With HSE06+SOC, we obtain for electron carriers in Cs3 H1 O8 Se2 (C2/m, no. 12) a thermoelectric power at 300 K and a carrier density of 1e+18 cm⁻³ of -405 μV/K, a thermoelectric power at 300 K and a carrier density of 1e+19 cm⁻³ of -215 μV/K and a thermoelectric power at 300 K and a carrier density of 1e+20 cm⁻³ of -70 μV/K.